Calculations on Sc replacing Hf in polar orthorhombic HfO$_2$ [Pca2$_1$] (charge +1, spin 1, about C1 symmetry, nucleus: Sc with 7 O at 2.08 to 2.28 Å, part of the defect, 2.15 Å from the atom with the most spin) with DD-PBE0 on HSE06 geometries (remark: transition-metal guests' couplings missed their lab check; a lower, rearranged state exists; the electron may be partly the host's own) yield a Fermi contact hyperfine coupling of ⁴⁵Sc of -11.3 MHz and a (A$_∥$ − a$_{iso}$)/2 for the ⁴⁵Sc nucleus of 0.38 MHz.
With r2SCAN on HSE06 geometries, we obtain for Sc replacing Al in sapphire (Al$_2$O$_3$) (charge +1, spin 1/2, about C1 symmetry, nucleus: Sc with 6 O at 1.98 to 2.12 Å, part of the defect, 4.29 Å from the atom with the most spin) (remark: transition-metal guests' couplings missed their lab check) a Fermi contact hyperfine coupling of ⁴⁵Sc of 5.01 MHz and a (A$_∥$ − a$_{iso}$)/2 for the ⁴⁵Sc nucleus of 2.48 MHz.